transition-state theory on rev-vdW-DF2//r2SCAN+rVV10 predicts that the reaction [C6H17N2Si]* + HfI4 → I* + [C6H17N2Si]HfI3* at a full inhibitor layer of bis(dimethylamino)dimethylsilane (bound by SiMe2(NMe2)2 → SiC6H17N2* + ½ H2; 1.9 per nm²) on bare Ru(0001) (1.57 nm² cell, gas at 10 Pa) (remark: not checked against measurements; a higher saddle may lie on the way; an unconfirmed saddle; the product can fall back, so it assumes a further step that takes 1 s; with estimated vibrations) has a log10 of the site-normalized net reaction rate in s⁻¹ at 150 °C, with competing channels neglected of -4.5, a log10 of the site-normalized net reaction rate in s⁻¹ at 250 °C, with competing channels neglected of -4.7 and a log10 of the site-normalized net reaction rate in s⁻¹ at 350 °C, with competing channels neglected of -6.2.
RPBE//rev-vdW-DF2 gives the reaction NH2* → NH* + H* on Si-terminated ZrSi2(021) (axes c < a < b) an E_TS − E_IS, with the adsorbed reactant as initial state of 1.39 eV.